First-principles data

When a (100) surface slab of AgZnVO4 (with a thickness of about 8 Å) is calculated with HSE06, the theoretical min. direct gap is 3.730 eV.
We ran PBEsol on Cu substituting for Fe (next to 8 Co and 4 Ni) in Fe2Co3Ni3 (space group P-4m2) (1 in 8) and found that its substitutional energy is 0.6 eV.
We ran r²SCAN+rVV10 on rhombohedral Al8C3N4 (space group R-3m) and found that its density of states within about 0.4 eV of the Fermi energy is 0.080 states/eV per atom.
We ran optB88-vdW on a neutral Sb vacancy (next to 4 In) in In5Al2P4Sb3 (space group Cm) (42-atom cell, from the pure elements) (remark: doubtful: it includes the strain energy of another functional's geometry) and found that its defect formation enthalpy ΔH_f is 0.6 eV.
We ran HSE06+D3(BJ) on Se substituting for As in Bi4As2S3 (space group P-3m1) (1 in 8) and found that its theoretical widest DOS gap near the Fermi level E_F is 0.748 eV and its theoretical HOMO-LUMO gap is 0.000 eV.
When the (11-20) surface of Ga5NP3As (space group R3m) (5.6 Å film) is calculated with LDA, the ionization potential is 5.3 eV.
We ran PBEsol on YAlSi (space group I41md) and found that its theoretical band-gap energy is 0.0 eV.
When tetragonal SrCaIn2Al2Se8 (space group P422) is calculated with PBEsol, the hole effective mass (harmonic mean over directions) is 0.712 m₀.